{"formula": "(100) NiLaBP surface", "sg": "P4/nmm, #129", "case": "8.1 Å slab", "xc": "PBEsol", "E_surf [J m-2]": 1.30}
{"formula": "Pd2Au intermetallic", "sg": "Cmcm, #63", "case": "(001) face, 9.9 Å slab", "xc": "PBEsol", "E_surf [J m-2]": 1.71}
{"formula": "(010) Pt2HfSe5Te surface", "sg": "Cm, #8", "case": "7.5 Å slab", "xc": "PBEsol", "E_surf [J m-2]": 0.87}
{"formula": "(10-10) Ru surface", "case": "14.1 Å slab", "xc": "PBE", "E_surf [J m-2]": 2.99}
{"formula": "Hf2ZrMoC4 (hafnium zirconium molybdenum carbide)", "sg": "C2/m, #12", "case": "(010) face, 6.5 Å slab", "xc": "PBE", "E_surf [J m-2]": 2.93}
{"formula": "(010) aragonite-type LaBO3 surface", "case": "7.6 Å slab", "xc": "SevenNet-l3i5 (machine-learned potential)", "E_surf [J m-2]": 1.10}
{"formula": "(110) L10 AgAu surface", "case": "10.3 Å slab", "xc": "EAM (force field)", "E_surf [J m-2]": 1.04}
{"formula": "NbW4", "sg": "Fmmm", "case": "(010) surface, 9.0 Å film", "xc": "PBEsol", "E_surf [J m-2]": 3.36}